We ran one-shot HSE06 on r2SCAN+rVV10 orbitals and geometries on a freestanding (101)-oriented HfO2 thin film 8 cation layers thick, cut from the ferroelectric orthorhombic Pca2_1 phase (polar direction c, 36 Å² surface cell with 1 H⁺ attached to the negative face and 1 F⁻ to the positive face) (remark: this method missed its lab check; sensitive to the arrangement of H; the k-mesh can miss a band edge) and found that its ionisation energy (from the bulk band edge, polarization's positive face) is 7.80 eV and its ionisation energy (from the bulk band edge, polarization's negative face) is 6.92 eV.
When a freestanding (100)-oriented ZrO2 thin film 2 cation layers thick, cut from the ferroelectric orthorhombic Pca2_1 phase (bare slab, polar direction along c) is calculated with r2SCAN+rVV10 (remark: not checked against measurements; the film left that phase as it relaxed, and what it became depends on the search; the k-mesh can miss a band edge), the ionisation energy (mean of both faces) is 7.64 eV, the electron affinity (mean of both faces) is 3.46 eV and the calculated band gap (counting any surface states) is 4.18 eV.
We ran HSE06 on r2SCAN+rVV10 geometries on a free-standing (011) film of 4 cation layers cut from monoclinic (P21/c) Hf0.5Zr0.5O2 (Hf and Zr in alternate planes, bare) (remark: this method missed its lab check; the k-mesh can miss a band edge) and found that its ionisation energy (from the bulk band edge, mean of both faces) is 7.01 eV.